DFT results

initially bare Si(100), with buckled dimers (p(2×2)), after adding 13.5 F per nm², one impact of a neutral 5 eV H atom, incident along the normal, aimed at a point 0.1 Å from the highest Si atom, on a line that passes 1.30 Å from F 0.8 Å above the top and 1.50 Å from F 0.6 Å above the top, slab at 0 K, depths below the host's highest atom, negative above it by r²SCAN molecular dynamics (remark: one trajectory, not a mean) -> potential energy gain after 64.5 fs 0.28 eV
α-quartz SiO2(0001) with 9.7 geminal silanols per nm², then modified (added HCl: 4.2 per nm²), recoil ejection of HCl from the surface, kick along the outward normal to the group HCl as a whole, which has no covalent bonds to the surface and whose H lies 0.93 Å below the highest atom, 1.44 nm² cell at 0 K, one trajectory after a recoil of 0.381 eV by r²SCAN molecular dynamics (remark: may be off, as the trajectory didn't conserve energy well) -> potential energy gain after 314.8 fs 0.18 eV, potential energy gain after 383.8 fs 0.23 eV
monoclinic HfO2(-111) after fluorination to a coverage of 18.3 F/nm², one impact of a neutral 25 eV Xe atom, incident along the normal, aimed at a point 0.1 Å from the highest Hf atom, on a line that passes 0.54 Å from F 1.8 Å above the top and 0.10 Å from Hf at the top, slab at 0 K, depths below the host's highest atom, negative above it by r²SCAN molecular dynamics (remark: the total energy wasn't well conserved; one trajectory, not a mean) -> potential energy gain after 1.3 fs -0.01 eV, potential energy gain after 11.6 fs 0.07 eV, potential energy gain after 22.3 fs 0.94 eV, potential energy gain after 33.2 fs 4.24 eV, potential energy gain after 47.1 fs 4.01 eV, potential energy gain after 63.7 fs 7.76 eV
fluorinated α-Al2O3(0001), with 15.3 bridging F per nm², then modified (O replaced by 2 F: 1.5 per nm²), recoil ejection of AlF2 from the surface, kick along the outward normal to the group AlF2 as a whole, which has 3 Al-F bonds to the surface and whose Al lies 1.10 Å below the highest atom, 1.37 nm² cell at 0 K, one trajectory after a recoil of 11.42 eV by r²SCAN molecular dynamics -> potential energy gain after 9.11 fs 1.35 eV, potential energy gain after 19.09 fs 3.27 eV, potential energy gain after 30.23 fs 4.79 eV, potential energy gain after 43.05 fs 5.96 eV, potential energy gain after 57.64 fs 6.96 eV, potential energy gain after 76.83 fs 7.99 eV
initially bare TiN(100) surface with N replaced by 3 F (1.4 per nm²), recoil ejection of TiF from the surface, kick along the outward normal to the group TiF as a whole, which has 4 Ti-N and 1 Ti-F bonds to the surface and whose Ti lies 1.79 Å below the highest atom, 0.71 nm² cell at 0 K, one trajectory after a recoil of 8.397 eV by r²SCAN molecular dynamics -> potential energy gain after 120.68 fs 6.57 eV, potential energy gain after 151.56 fs 6.81 eV
clean Cu(111) + 18.2 N/nm², recoil ejection of N from the surface, kick along the outward normal to the N atom, which has 4 N-Cu bonds to the surface and is outermost, 0.66 nm² cell at 0 K, one trajectory after a recoil of 6.513 eV by r²SCAN molecular dynamics -> potential energy gain after 76.19 fs 5.52 eV
Si–H- and NH-bearing β-Si3N4(0001) (6.0 and 6.0 per nm² respectively), recoil ejection of SiH from the surface, kick along the outward normal to the group SiH as a whole, which has 3 Si-N bonds to the surface and whose Si lies 1.16 Å below the highest atom, 1.50 nm² cell at 0 K, one trajectory after a recoil of 19.9 eV by r²SCAN molecular dynamics (remark: may be off, as the trajectory didn't conserve energy well) -> potential energy gain after 4.74 fs 2.39 eV, potential energy gain after 9.6 fs 6.11 eV, potential energy gain after 15.49 fs 9.65 eV, potential energy gain after 23.19 fs 11.84 eV, potential energy gain after 34.41 fs 13.30 eV, potential energy gain after 196.7 fs 14.75 eV
clean Mo(100) + 1.3 F/nm², recoil ejection of F from the surface, kick along the outward normal to the F atom, which has 2 F-Mo bonds to the surface and is outermost, 0.79 nm² cell at 0 K, one trajectory after a recoil of 5.767 eV by r²SCAN molecular dynamics (remark: the fragment may still share charge with the slab where its flight was stopped) -> potential energy gain after 7.25 fs 0.98 eV, potential energy gain after 15.54 fs 2.32 eV, potential energy gain after 23.63 fs 3.19 eV, potential energy gain after 35.03 fs 3.91 eV, potential energy gain after 48.22 fs 4.28 eV
clean Al(111) + 7.3 H/nm², recoil ejection of AlH from the surface, kick along the outward normal to the group AlH as a whole, which has 2 Al-Al and 3 Al-H bonds to the surface and whose Al lies 1.58 Å below the highest atom, 0.83 nm² cell at 0 K, one trajectory after a recoil of 3.967 eV by r²SCAN molecular dynamics (remark: the fragment may still share charge with the slab where its flight was stopped) -> potential energy gain after 10.15 fs 0.45 eV, potential energy gain after 21.87 fs 1.35 eV, potential energy gain after 37.5 fs 2.16 eV, potential energy gain after 55.28 fs 2.63 eV, potential energy gain after 72.87 fs 3.01 eV